Calculations on the C-N pair (C_Ge–N_Ge) in germanium (at the measured lattice, charge -1, atom: Ge with 1 N at 1.94 Å and 3 Ge at 2.46 to 2.52 Å, 1.9 Å from the defect) with r2SCAN yield a QTAIM atomic charge of Ge in the ground state of 0.51 e and a Bader charge difference Δq of Ge (defective minus pristine crystal) of 0.51 e.